Computed values

compound; system; method; remark; result
adsorbate-free amorphous HfO2; reaction Ru(tmm)(CO)3 → Ru(tmm)(CO)2* + CO (Ru(tmm)(CO)3 = tricarbonyl(trimethylenemethane)ruthenium), 1.19 nm² periodic slab model; HSE06-D3(BJ)//r²SCAN+rVV10; "r2SCAN+rVV10 missed its lab check on barriers; one patch of a glass that a learned potential made"; transition-state energy referenced to the reactants at infinite separation 0.23 eV
non-crystalline SiO2 with 4.1 surface OH groups per square nanometer; "MoO2Cl2 adsorbed on a full inhibitor layer of benzoic acid (bound by PhCOOH + OH* → C7H5O2* + H2O; 3.4 per nm²), less one molecule per cell,, 1.45 nm² periodic slab model"; rev-vdW-DF2//r²SCAN+rVV10; "not checked against measurements; one patch of a glass that a learned potential made; the slab has a lower form"; energy of molecular adsorption, with negative values meaning bound -0.79 eV
bare TiN(100); "Mo(CO)6 adsorbed on a full inhibitor layer of N,N-dimethylaniline (bound by PhNMe2 → C8H10N* + ½ H2; 2.2 per nm²), 1.78 nm² cell, gas at 10 Pa"; transition-state theory on optB88-vdW//r²SCAN+rVV10; "not checked against measurements; with estimated vibrations"; common logarithm of the fraction of sites occupied by the intact molecule at equilibrium at 250 °C, disregarding reactions -7.6
bare ruthenium(0001); "reaction Hf(NMe2)4 → C8H23HfN4* + H* (by C-H scission; Hf(NMe2)4 = tetrakis(dimethylamido)hafnium) at a full inhibitor layer of diethyl disulfide (bound by Et2S2 → 2 C2H5S*; 2.5 per nm²), less one molecule per cell,, 1.57 nm² supercell, gas pressure 10 Pa"; transition-state theory on r²SCAN+rVV10; "not checked against measurements; an unconfirmed saddle; assumes that the H is carried off; no path to this product was searched; with estimated vibrations"; "log10(r_net / s⁻¹) per site at 150 °C, competing reactions neglected 2.0; log10(r_net / s⁻¹) per site at 250 °C, competing reactions neglected 0.3; log10(r_net / s⁻¹) per site at 350 °C, competing reactions neglected -0.8"
bare copper(111); "reaction [C7H5O2]* + HfCl4 → Cl* + [C7H5O2]HfCl3* at a full inhibitor layer of benzoic acid (bound by PhCOOH → C7H5O2* + ½ H2; 5.4 per nm²), less one molecule per cell,, 1.48 nm² supercell, gas pressure 10 Pa"; transition-state theory on optB88-vdW//r²SCAN+rVV10; "not checked against measurements; from a constrained structure, not a true saddle; the top may be a constrained point on the way into the layer; with estimated vibrations"; "log10(r_net / s⁻¹) per site at 150 °C, competing reactions neglected -8.1; log10(r_net / s⁻¹) per site at 250 °C, competing reactions neglected -6.5; log10(r_net / s⁻¹) per site at 350 °C, competing reactions neglected -5.7"
bare W(110); "reaction Hf(NMe2)4 → C8H23HfN4* + H* (by C-H scission; Hf(NMe2)4 = tetrakis(dimethylamido)hafnium) at a full inhibitor layer of phenol (bound by phenol → C6H5O* + ½ H2; 2.7 per nm²), 1.48 nm² cell, gas at 10 Pa"; transition-state theory on r²SCAN+rVV10; "not checked against measurements; a product has no bond to the surface, and might desorb; with estimated vibrations"; decadic logarithm of the reverse reaction rate constant, k in s⁻¹, at 250 °C 11.2